[GGA-PBEsol] wurtzite ZnO (P63mc), Ba on Zn's site, neutral: Ba–O distance to the 3 nearest O neighbors = 2.40 Å, Ba–O stretching force constant for the 3 nearest O neighbors = 6.2 eV/Å², d(Ba–O) for the 4th nearest O atom = 2.46 Å, spring constant along the line from barium to the 4th closest oxygen atom = 4.7 eV/Å²